Simulation summary

| formula | space group | case | theory | work function [eV] |
|---|---|---|---|---|
| ZrWMo (110) | Imma | - | PBEsol | 3.98 |
| ThNiCu2 (10-14) | R-3m | ISPIN = 1 | r2SCAN | 3.32 |
| AgWO3 (310) | Pm-3m | - | r2SCAN | 4.29 |
| Y2Au (112) | Pnma | - | r2SCAN | 3.43 |
| Ti2AsTe | P-6m2 | (0001) surface | r2SCAN | 4.57 |
| Ru2FeSn | Fm-3m | (311) surface | r2SCAN | 4.30 |
| HfNb8WC8H2 (010) | Cm | - | r2SCAN | 3.59 |
| Ni2Pd3Pt5 (105) | P4/mmm | - | r2SCAN | 5.27 |
| Y5CSe4 | I4/m | (001) surface | r2SCAN | 2.49 |
| Ba2Pd6Si | R-3m | (11-20) surface | r2SCAN | 3.14 |
| NaTaTe2 (001) | P2_1/m | - | r2SCAN+rVV10 | 1.97 |
| LiNi3Sn2 (211) | Pnnm | ISPIN = 1 | r2SCAN | 4.37 |
| NiAlSi (01-12) | R-3m | ISPIN = 1 | r2SCAN | 4.79 |
| YOs3Be2Al6 (0001) | P6/mmm | - | r2SCAN | 3.70 |
| Ru2ZrAl (111) | P4/mmm | - | r2SCAN | 4.43 |
| YPd5Hg4 (010) | Cmmm | - | r2SCAN | 4.16 |
| FeCoSi2 (201) | P2_1 | - | r2SCAN | 5.02 |
| V3Ni10Si (112) | C2/m | - | r2SCAN | 4.86 |
| Zr3P (110) | P4_2/n | - | r2SCAN | 3.09 |
| PbLaS (111) | Pmmn | - | r2SCAN+rVV10 | 3.18 |
| Hf2N3H2 | P63/mmc | (0001) surface | r2SCAN+D4 | 1.83 |
| Co9Ga8Sb2 (1-30) | P-1 | - | r2SCAN | 4.55 |
| Mg2Cu3Ge (11-20) | P6_3/mmc | - | r2SCAN | 4.23 |
| PdRhSe2S2 (010) | Pca2_1 | - | r2SCAN | 4.60 |